Calculated properties

## gaseous FeI2(CO)3, name: tricarbonyldiiodoiron
binary-encounter-Bethe (BEB) theory on Hartree-Fock orbitals with an ωB97M-V threshold results
remark: not checked against measurements; Hartree-Fock's electronic state may differ from DFT's; a ground state's spin is unsure
maximum total electron-impact ionization cross section: 20.1 Å²
E(σ_max) for electron-impact ionization: 70 eV

## non-crystalline Si3N4 with 4.3 surface NH2 and 4.3 surface NH per square nanometer, HfCl4 adsorbed on a full inhibitor layer of benzoic acid (bound by PhCOOH + NH2* → C7H5O2* + NH3; 4.3 per nm²), less one molecule per cell,, in-plane cell area 1.16 nm², pressure of the gas 10 Pa
transition-state theory on optB88-vdW//r2SCAN+rVV10 results
remark: not checked against measurements; one patch of a glass that a learned potential made; the slab has a lower form; with estimated vibrations
log10 of the equilibrium site occupancy (fraction of sites) by the intact molecule at 250 °C, neglecting reactions: -6.1

## aqueous GeH(GeH3)2-H + OH⁻ reaction (Ge–H scission in a cluster model of Ge), no further explicit waters, etchant at 1 mol/L, direct path with no adduct
ωB97M-V/SMD//B3LYP-D4 results
remark: this method missed its lab check; rough, as its top isn't a saddle; with so few waters the separated reactants lie too high, so the etchant seems too reactive; ωB97M-V's barriers for Ge and SiGe are far above those from measured etch rates
maximum Gibbs energy rise from the reactants or any minimum to a later transition state at 25 °C: 79.9 kJ mol⁻¹
log10 of the Eyring rate constant per bond (s⁻¹) at 25 °C and 1 M etchant: -1.2
log_10 of the per-bond second-order Eyring rate constant (M⁻¹ s⁻¹) at 25 °C in the dilute limit: -1.2

## the reaction AlCl* → Al* + Cl* on Al-terminated Al3Ta(110)
rev-vdW-DF2 results
remark: this method puts whole depositions too far uphill
reaction energy with each species adsorbed separately: -0.28 eV